Relaxed structures from a DFT study of the reaction SiH2I2* → SiH2I* + I* on Si-terminated C54-TiSi2(111) precovered with 3.7 N(CH3)2 per nm²

They can include metastable forms and reference structures, such as a clean host or a free molecule. Learned potentials proposed many of the starting structures, and made any amorphous part.

A slab (C10H30N5Si48Ti24), relaxed in rev-vdW-DF2 with the first 30 atoms held:
117
Lattice="11.8869 0 0 -3.2621 11.4608 0 0 0 27.5" pbc="T T F"
Si 0.07 2.651 6
Si 6.014 2.651 6
Si 2.945 6.471 6
Si 8.889 6.471 6
Si -0.123 10.292 6
Si 5.82 10.292 6
Si 3.042 1.896 6.934
Si 8.986 1.896 6.934
Si -0.026 5.716 6.934
Si 5.917 5.716 6.934
Si 2.849 9.536 6.934
Si 8.792 9.536 6.934
Ti 5.072 0.384 7.256
Ti 11.016 0.384 7.256
Ti 2.004 4.204 7.256
Ti 7.947 4.204 7.256
Ti -1.065 8.024 7.256
Ti 4.879 8.024 7.256
Ti -0.968 3.448 8.19
Ti 4.975 3.448 8.19
Ti 1.907 7.269 8.19
Ti 7.85 7.269 8.19
Ti -1.162 11.089 8.19
Ti 4.782 11.089 8.19
Si 1.062 1.936 8.512
Si 7.005 1.936 8.512
Si 3.937 5.757 8.512
Si 9.88 5.757 8.512
Si 0.868 9.577 8.512
Si 6.812 9.577 8.512
Si 3.992 1.199 9.438
Si -2.16 8.837 9.437
Si 9.947 1.212 9.453
Si 0.922 5.042 9.457
Si 6.888 5.029 9.466
Si 3.797 8.846 9.463
Si 2.914 3.45 9.692
Si 8.868 3.453 9.742
Si 5.816 7.275 9.728
Si 2.723 11.092 9.73
Si 8.68 11.091 9.705
Si -0.148 7.298 9.752
Si -0.052 2.707 10.543
Si 5.905 2.743 10.544
Si 2.839 6.533 10.57
Si 8.761 6.515 10.628
Si 5.733 10.336 10.554
Si -0.219 10.372 10.612
Ti 1.984 1.187 11.039
Ti 7.931 1.165 11.108
Ti 4.878 5.037 11.131
Ti 7.768 8.831 11.092
Ti -1.078 5.007 11.169
Ti 1.788 8.823 11.155
Ti 10.935 0.399 11.893
Ti 1.93 4.232 11.873
Ti 4.779 8.008 11.903
Ti 4.921 0.372 11.968
Ti 7.811 4.191 11.979
Si 3.931 2.743 12.147
Ti -1.202 7.936 12.056
Si 9.829 2.695 12.181
Si 0.928 6.51 12.171
Si 3.695 10.315 12.157
Si -2.115 10.405 12.176
Si 6.925 6.59 12.319
Si 6.249 2.289 12.853
Si 0.292 2.551 12.891
Si 6.023 10.173 12.924
Si 3.235 6.26 13.128
Si 0.073 9.909 13.145
Si 9.202 6.079 13.232
N 6.963 3.353 14.104
N 0.858 11.282 14.069
H 2.351 1.002 14.154
H 5.227 4.567 14.204
N -0.503 8.675 14.338
H 8.496 1.926 14.499
H -0.506 4.852 14.551
H 1.41 7.79 14.57
H 2.527 10.06 14.608
H -2.316 9.743 14.68
C 3.229 0.767 14.769
C 6.021 4.192 14.86
N 3.332 6.138 14.877
H 3.769 1.709 14.973
C 7.87 2.653 15.035
H 2 4.517 15.003
N 9.498 5.713 14.954
H 4.679 7.746 15.026
C 1.923 10.882 15.016
C 0.472 7.911 15.126
H 5.857 0.278 15.2
C -1.612 9.09 15.215
H 6.54 5.053 15.295
C -1.246 4.916 15.363
H 0.082 6.915 15.363
H 8.521 3.381 15.531
H 10.368 3.876 15.632
H -2.16 8.207 15.56
H 2.888 0.341 15.731
H 5.557 3.608 15.679
C 2.613 5.155 15.66
H 7.836 6.763 15.709
C 4.114 7.06 15.677
H 7.289 2.119 15.812
H 1.487 10.567 15.982
C 8.659 6.122 16.061
H 0.692 8.428 16.08
H -1.229 9.632 16.102
H 3.309 4.497 16.219
H -0.758 5.357 16.253
H 4.837 6.523 16.323
H 3.468 7.67 16.342
H 1.945 5.635 16.403
H 8.221 5.258 16.599
H 9.24 6.691 16.815
